formula & symmetry & system & functional & remark & result \\
\hline
Bi6SeO12 & R-3 & (10-11) surface, ending in O over Bi & DFT-r2SCAN & - & work function 5.2 eV \\
cubic O$_{3}$Y$_{2}$ & - & oxygen divacancy ($\mathrm{V_{O}}$–$\mathrm{V_{O}}$) & DFT-r2SCAN & - & binding energy (positive if they attract) (v_O(+2) + v_O(+2) → v_O–v_O(+4)) -0.96 eV; binding energy (positive if they attract) (v_O(+1) + v_O(+2) → v_O–v_O(+3)) -0.39 eV; binding energy (positive if they attract) (v_O(+1) + v_O(+1) → v_O–v_O(+2)) -0.15 eV; binding energy (positive if they attract) (v_O(0) + v_O(+1) → v_O–v_O(+1)) 0.47 eV; binding energy (positive if they attract) (v_O(0) + v_O(0) → v_O–v_O(0)) 0.08 eV; binding energy (positive if they attract) (v_O(-1) + v_O(0) → v_O–v_O(-1)) 0.26 eV \\
B2 RuSi & - & dilute solid solution of calcium & DFT-r2SCAN & it replaces Si; with a chemical potential of -1.3 eV for the replaced atom & heat of solution from its element -0.08 eV \\
beta-NaFeO2-type CdGeN$_{2}$ & - & O-on-N substitution, 4a position, fractional coordinates 0.05, 0.59, 0.34, equilibrated with the crystal's decomposition phases & r2SCAN with HSE06 band edges & - & formation energy with Fermi level in mid gap -0.66 eV \\
indium gallium zinc oxide InGaZnO$_{4}$ & P2/m, no. 10 & vacancy–Si complex ($\mathrm{V_{Ga}}$–$\mathrm{Si_{Ga}}$), ordered alloy phase & PBE0 & Si_Ga–v_Ga can rearrange into a lower defect; v_Ga can rearrange into a lower defect & binding energy (positive if they attract) (Si_Ga(+1) + v_Ga(-3) → Si_Ga–v_Ga(-2)) 1.44 eV \\
Al2O3 & Pna21 & interstitial O, in the growth that favours it most & r2SCAN with HSE06 band edges & further charges may be stable & formation energy with Fermi level in mid gap 3.70 eV \\
La2Rh3Ir & R-3m & (0001) surface, ending in Ir over La and, on the other side, ending in La over 3 Rh & DFT-r2SCAN & - & mean surface energy 1.74 J/m²; mean tensile surface stress averaged over directions 3.2 N/m \\
yttrium silver telluride YAgTe$_{2}$ & P$\bar{4}$2$_{1}$m, no. 113 & N-on-Te substitution, at the chemical potential limit most favorable to the defect & r2SCAN+rVV10 with HSE06 band edges & - & formation energy with Fermi level at valence band top (charge 0) 2.47 eV; formation energy with Fermi level at valence band top (charge -1) 2.49 eV \\
Cu2O & Cmcm & (110) surface, ending in Cu over O & DFT-r2SCAN & - & surface energy 0.5 J/m2 \\
NdO$_{9}$P$_{3}$(110) & C222$_{1}$, no. 20 & outermost layer NdO, subsurface 2 O, from the bulk band edges & DFT-HSE06 & 4f levels left out & ionization energy 7.8 eV \\
Au$_{2}$O$_{11}$Se$_{4}$ & C2/c, no. 15 & Au monovacancy, 4c site (0.25, 0.25, 0) & r2SCAN with HSE06 band edges & further charges may be stable & transition level above valence band (+2/+1) 0.61 eV; transition level below conduction band (+2/+1) 2.37 eV; transition level above valence band (+1/-1) 1.46 eV; transition level below conduction band (+1/-1) 1.52 eV; transition level above valence band (-1/-2) 2.33 eV; transition level below conduction band (-1/-2) 0.65 eV \\
xenotime HoO$_{4}$P(110) & - & outermost layer 2 O, subsurface HoP, from the bulk band edges & DFT-HSE06 & 4f levels left out & ionization energy 9.1 eV \\